DFT results

Calculations on the gas-phase reaction Si(iPr)(OMe)3 → Si(OMe)3 + iPr with a collision-limit estimate on ωB97M-V//PBE0-D3(BJ) (remark: not checked against measurements) yield a log10 of an upper bound on the high-pressure rate constant in s⁻¹ (200 °C) of -21.9, a log10 of an upper bound on the high-pressure rate constant in s⁻¹ (300 °C) of -14.5 and a log10 of an upper bound on the high-pressure rate constant in s⁻¹ (400 °C) of -9.4.
With a collision-limit estimate on CCSD(T)//PBE0-D3(BJ), we obtain for the gas-phase reaction AuMe3(C2H4) → AuMe3 + C2H4 (remark: not checked against measurements) a log10 of an upper bound on the high-pressure rate constant in s⁻¹ (200 °C) of 11.0 and a log10 of an upper bound on the high-pressure rate constant in s⁻¹ (300 °C) of 12.4.
With a collision-limit estimate on ωB97M-V//PBE0-D3(BJ), we obtain for the gas-phase reaction LaCl3(NMe3) → LaCl3 + NMe3 (remark: not checked against measurements) a log10 of an upper bound on the high-pressure rate constant in s⁻¹ (200 °C) of 3.2, a log10 of an upper bound on the high-pressure rate constant in s⁻¹ (300 °C) of 5.9 and a log10 of an upper bound on the high-pressure rate constant in s⁻¹ (400 °C) of 7.8.
With a collision-limit estimate on PBE0-D3(BJ), we obtain for the gas-phase reaction In(NiPr2)3 → In(NiPr2)2 + NiPr2 (remark: not checked against measurements) a log10 of an upper bound on the high-pressure rate constant in s⁻¹ (200 °C) of -1.4, a log10 of an upper bound on the high-pressure rate constant in s⁻¹ (300 °C) of 2.5 and a log10 of an upper bound on the high-pressure rate constant in s⁻¹ (400 °C) of 5.3.
Calculations on the gas-phase reaction SiH3Cl → SiH3 + Cl with a collision-limit estimate on CCSD(T)//PBE0-D3(BJ) (remark: not checked against measurements) yield a log10 of an upper bound on the high-pressure rate constant in s⁻¹ (200 °C) of -32.6, a log10 of an upper bound on the high-pressure rate constant in s⁻¹ (300 °C) of -24.0 and a log10 of an upper bound on the high-pressure rate constant in s⁻¹ (400 °C) of -17.9.
With a collision-limit estimate on ωB97M-V//PBE0-D3(BJ), we obtain for the gas-phase reaction InMe2(OCH2CF3) → InMe2 + OCH2CF3 (remark: not checked against measurements) a log10 of an upper bound on the high-pressure rate constant in s⁻¹ (200 °C) of -20.2, a log10 of an upper bound on the high-pressure rate constant in s⁻¹ (300 °C) of -13.2 and a log10 of an upper bound on the high-pressure rate constant in s⁻¹ (400 °C) of -8.2.
Calculations on the gas-phase reaction Nb(OMe)5 → Nb(OMe)4 + OMe with a collision-limit estimate on ωB97M-V//PBE0-D3(BJ) (remark: not checked against measurements) yield a log10 of an upper bound on the high-pressure rate constant in s⁻¹ (200 °C) of -20.9, a log10 of an upper bound on the high-pressure rate constant in s⁻¹ (300 °C) of -14.0 and a log10 of an upper bound on the high-pressure rate constant in s⁻¹ (400 °C) of -9.2.
With a collision-limit estimate on ωB97M(2)//PBE0-D3(BJ), we obtain for the gas-phase reaction Co(CO)3(NO) → Co(CO)2(NO) + CO (remark: not checked against measurements; the functionals disagree widely; far from the other functionals) a log10 of an upper bound on the high-pressure rate constant in s⁻¹ (200 °C) of -10.7, a log10 of an upper bound on the high-pressure rate constant in s⁻¹ (300 °C) of -5.6 and a log10 of an upper bound on the high-pressure rate constant in s⁻¹ (400 °C) of -2.0.
Calculations on the gas-phase reaction Ru(chd)(CO)3 → Ru(CO)3 + chd (chd: 1,3-cyclohexadiene) with a collision-limit estimate on r2SCAN-D4//PBE0-D3(BJ) (remark: not checked against measurements) yield a log10 of an upper bound on the high-pressure rate constant in s⁻¹ (200 °C) of -9.1, a log10 of an upper bound on the high-pressure rate constant in s⁻¹ (300 °C) of -3.9 and a log10 of an upper bound on the high-pressure rate constant in s⁻¹ (400 °C) of -0.2.
With a collision-limit estimate on CCSD(T)//PBE0-D3(BJ), we obtain for the gas-phase reaction AlMe2(SH) → AlMe2 + SH (remark: not checked against measurements) a log10 of an upper bound on the high-pressure rate constant in s⁻¹ (200 °C) of -27.7, a log10 of an upper bound on the high-pressure rate constant in s⁻¹ (300 °C) of -19.8 and a log10 of an upper bound on the high-pressure rate constant in s⁻¹ (400 °C) of -14.3.
Calculations on the gas-phase reaction Co(CO)3 → Co(CO)2 + CO with a collision-limit estimate on CCSD(T)//PBE0-D3(BJ) (remark: not checked against measurements) yield a log10 of an upper bound on the high-pressure rate constant in s⁻¹ (200 °C) of 3.9, a log10 of an upper bound on the high-pressure rate constant in s⁻¹ (300 °C) of 6.2 and a log10 of an upper bound on the high-pressure rate constant in s⁻¹ (400 °C) of 7.9.
With a collision-limit estimate on ωB97M(2)//PBE0-D3(BJ), we obtain for the gas-phase reaction Ta(NMe2)5 → Ta(NMe2)4 + NMe2 (remark: not checked against measurements) a log10 of an upper bound on the high-pressure rate constant in s⁻¹ (200 °C) of -11.5, a log10 of an upper bound on the high-pressure rate constant in s⁻¹ (300 °C) of -5.9 and a log10 of an upper bound on the high-pressure rate constant in s⁻¹ (400 °C) of -2.0.
Calculations on the gas-phase reaction SiMe2F2 → SiMe2F + F with a collision-limit estimate on ωB97M(2)//PBE0-D3(BJ) (remark: not checked against measurements) yield a log10 of an upper bound on the high-pressure rate constant in s⁻¹ (200 °C) of -57.1, a log10 of an upper bound on the high-pressure rate constant in s⁻¹ (300 °C) of -44.1 and a log10 of an upper bound on the high-pressure rate constant in s⁻¹ (400 °C) of -34.9.
With a collision-limit estimate on PBE0-D3(BJ), we obtain for the gas-phase reaction AlH3(NHMe2) → AlH3 + HNMe2 (remark: not checked against measurements) a log10 of an upper bound on the high-pressure rate constant in s⁻¹ (200 °C) of 2.5, a log10 of an upper bound on the high-pressure rate constant in s⁻¹ (300 °C) of 5.0 and a log10 of an upper bound on the high-pressure rate constant in s⁻¹ (400 °C) of 6.8.
Calculations on the gas-phase reaction Rh(OAc)3 → Rh(OAc)2 + OAc with a collision-limit estimate on PBE0-D3(BJ) (remark: not checked against measurements) yield a log10 of an upper bound on the high-pressure rate constant in s⁻¹ (200 °C) of -10.8, a log10 of an upper bound on the high-pressure rate constant in s⁻¹ (300 °C) of -5.4 and a log10 of an upper bound on the high-pressure rate constant in s⁻¹ (400 °C) of -1.6.
With a collision-limit estimate on r2SCAN-D4//PBE0-D3(BJ), we obtain for the gas-phase reaction [CuEt]2 → 2 CuEt (remark: not checked against measurements; the dimer is a loose pair) a log10 of an upper bound on the high-pressure rate constant in s⁻¹ (200 °C) of 4.3, a log10 of an upper bound on the high-pressure rate constant in s⁻¹ (300 °C) of 6.8 and a log10 of an upper bound on the high-pressure rate constant in s⁻¹ (400 °C) of 8.6.
With a collision-limit estimate on ωB97M-V//PBE0-D3(BJ), we obtain for the gas-phase reaction Si(OH)(OtBu)3 → Si(OtBu)3 + OH (remark: not checked against measurements) a log10 of an upper bound on the high-pressure rate constant in s⁻¹ (200 °C) of -45.8, a log10 of an upper bound on the high-pressure rate constant in s⁻¹ (300 °C) of -34.6 and a log10 of an upper bound on the high-pressure rate constant in s⁻¹ (400 °C) of -26.8.
With a collision-limit estimate on PBE0-D3(BJ), we obtain for the gas-phase reaction SiH3Et → SiH2Et + H (remark: not checked against measurements) a log10 of an upper bound on the high-pressure rate constant in s⁻¹ (200 °C) of -23.7, a log10 of an upper bound on the high-pressure rate constant in s⁻¹ (300 °C) of -16.6 and a log10 of an upper bound on the high-pressure rate constant in s⁻¹ (400 °C) of -11.6.
With a collision-limit estimate on ωB97M(2)//PBE0-D3(BJ), we obtain for the gas-phase reaction MnBr3 → MnBr2 + Br (remark: not checked against measurements) a log10 of an upper bound on the high-pressure rate constant in s⁻¹ (200 °C) of 2.4, a log10 of an upper bound on the high-pressure rate constant in s⁻¹ (300 °C) of 4.7 and a log10 of an upper bound on the high-pressure rate constant in s⁻¹ (400 °C) of 6.2.
Calculations on the gas-phase reaction BMe2(OtBu) → BMe(OtBu) + Me with a collision-limit estimate on PBE0-D3(BJ) (remark: not checked against measurements) yield a log10 of an upper bound on the high-pressure rate constant in s⁻¹ (200 °C) of -25.8, a log10 of an upper bound on the high-pressure rate constant in s⁻¹ (300 °C) of -18.0 and a log10 of an upper bound on the high-pressure rate constant in s⁻¹ (400 °C) of -12.6.
Calculations on the gas-phase reaction GeCl3(hfac) → GeCl3 + hfac (hfac: hexafluoroacetylacetonato) with a collision-limit estimate on r2SCAN-D4//PBE0-D3(BJ) (remark: not checked against measurements) yield a log10 of an upper bound on the high-pressure rate constant in s⁻¹ (200 °C) of -8.7, a log10 of an upper bound on the high-pressure rate constant in s⁻¹ (300 °C) of -3.5 and a log10 of an upper bound on the high-pressure rate constant in s⁻¹ (400 °C) of 0.1.
Calculations on the gas-phase reaction MnCp(CO)2(NCMe) → MnCp(CO)2 + MeCN (NCMe: acetonitrile) with a collision-limit estimate on CCSD(T)//PBE0-D3(BJ) (remark: not checked against measurements; a ground state's spin is unsure) yield a log10 of an upper bound on the high-pressure rate constant in s⁻¹ (200 °C) of 3.4, a log10 of an upper bound on the high-pressure rate constant in s⁻¹ (300 °C) of 6.1 and a log10 of an upper bound on the high-pressure rate constant in s⁻¹ (400 °C) of 8.0.
Calculations on the gas-phase reaction SnCl → Sn + Cl with a collision-limit estimate on CCSD(T)//PBE0-D3(BJ) (remark: not checked against measurements; spin-orbit coupling is treated only roughly) yield a log10 of an upper bound on the high-pressure rate constant in s⁻¹ (200 °C) of -24.9, a log10 of an upper bound on the high-pressure rate constant in s⁻¹ (300 °C) of -18.1 and a log10 of an upper bound on the high-pressure rate constant in s⁻¹ (400 °C) of -13.3.
With a collision-limit estimate on r2SCAN-D4//PBE0-D3(BJ), we obtain for the gas-phase reaction BiH2(CF3) → BiH2 + CF3 (remark: not checked against measurements) a log10 of an upper bound on the high-pressure rate constant in s⁻¹ (200 °C) of -2.8, a log10 of an upper bound on the high-pressure rate constant in s⁻¹ (300 °C) of 0.8 and a log10 of an upper bound on the high-pressure rate constant in s⁻¹ (400 °C) of 3.3.
With a collision-limit estimate on r2SCAN-D4//PBE0-D3(BJ), we obtain for the gas-phase reaction P(NiPr2)3 → P(NiPr2)2 + NiPr2 (remark: not checked against measurements) a log10 of an upper bound on the high-pressure rate constant in s⁻¹ (200 °C) of 0.1, a log10 of an upper bound on the high-pressure rate constant in s⁻¹ (300 °C) of 3.9 and a log10 of an upper bound on the high-pressure rate constant in s⁻¹ (400 °C) of 6.6.
Calculations on the gas-phase reaction GeH3(OH) → GeH2(OH) + H with a collision-limit estimate on r2SCAN-D4//PBE0-D3(BJ) (remark: not checked against measurements) yield a log10 of an upper bound on the high-pressure rate constant in s⁻¹ (200 °C) of -19.9, a log10 of an upper bound on the high-pressure rate constant in s⁻¹ (300 °C) of -13.5 and a log10 of an upper bound on the high-pressure rate constant in s⁻¹ (400 °C) of -9.0.
With a collision-limit estimate on ωB97M-V//PBE0-D3(BJ), we obtain for the gas-phase reaction InF3(OH2) → InF3 + H2O (remark: not checked against measurements) a log10 of an upper bound on the high-pressure rate constant in s⁻¹ (200 °C) of 5.8, a log10 of an upper bound on the high-pressure rate constant in s⁻¹ (300 °C) of 7.6 and a log10 of an upper bound on the high-pressure rate constant in s⁻¹ (400 °C) of 8.9.
Calculations on the gas-phase reaction Ru(PF3)4 → Ru(PF3)3 + PF3 with a collision-limit estimate on r2SCAN-D4//PBE0-D3(BJ) (remark: not checked against measurements; a ground state's spin is unsure) yield a log10 of an upper bound on the high-pressure rate constant in s⁻¹ (200 °C) of -1.6, a log10 of an upper bound on the high-pressure rate constant in s⁻¹ (300 °C) of 2.0 and a log10 of an upper bound on the high-pressure rate constant in s⁻¹ (400 °C) of 4.6.
Calculations on the gas-phase reaction Ga(allyl) → Ga + allyl with a collision-limit estimate on CCSD(T)//PBE0-D3(BJ) (remark: not checked against measurements; the program warned about an electronic state) yield a log10 of an upper bound on the high-pressure rate constant in s⁻¹ (200 °C) of -8.5, a log10 of an upper bound on the high-pressure rate constant in s⁻¹ (300 °C) of -4.2 and a log10 of an upper bound on the high-pressure rate constant in s⁻¹ (400 °C) of -1.2.
Calculations on the gas-phase reaction BaCl2 → BaCl + Cl with a collision-limit estimate on CCSD(T)//PBE0-D3(BJ) (remark: not checked against measurements) yield a log10 of an upper bound on the high-pressure rate constant in s⁻¹ (200 °C) of -36.6, a log10 of an upper bound on the high-pressure rate constant in s⁻¹ (300 °C) of -27.5 and a log10 of an upper bound on the high-pressure rate constant in s⁻¹ (400 °C) of -21.1.
With a collision-limit estimate on ωB97M(2)//PBE0-D3(BJ), we obtain for the gas-phase reaction InHCl2 → InHCl + Cl (remark: not checked against measurements) a log10 of an upper bound on the high-pressure rate constant in s⁻¹ (200 °C) of -25.6, a log10 of an upper bound on the high-pressure rate constant in s⁻¹ (300 °C) of -18.2 and a log10 of an upper bound on the high-pressure rate constant in s⁻¹ (400 °C) of -13.0.
Calculations on the gas-phase reaction WO(NEtMe)4 → WO(NEtMe)3 + NEtMe with a collision-limit estimate on ωB97M-V//PBE0-D3(BJ) (remark: not checked against measurements) yield a log10 of an upper bound on the high-pressure rate constant in s⁻¹ (200 °C) of -2.3, a log10 of an upper bound on the high-pressure rate constant in s⁻¹ (300 °C) of 2.0 and a log10 of an upper bound on the high-pressure rate constant in s⁻¹ (400 °C) of 4.9.